{"formula": "initially adsorbate-free p(2×2) asymmetric-dimer Si(100) slab with Cl added at an areal density of 10.2 nm⁻²", "case": "one impact of a neutral 15 eV Ar atom, straight down the normal, aimed 1.55 Å off the Cl atom sitting 0.7 Å below the top and 1.81 Å off the Cl atom sitting 1.9 Å below the top, slab at 0 K", "xc": "r2SCAN molecular dynamics", "remark": "not checked against measurements; one trajectory, not a mean", "broken-bond count in the slab among the atoms that remain, after relaxation": 2, "post-relaxation number of new bonds between the remaining slab atoms": 2}